## germanium monosulfide, isolated sheet, +2.4% uniaxial strain in its plane, at right angles to a shortest lattice vector, other dimensions held
PET-OMAD-S (machine-learned potential) results
lowest zone-center optical phonon frequency (negative if imaginary): 90.03 cm^-1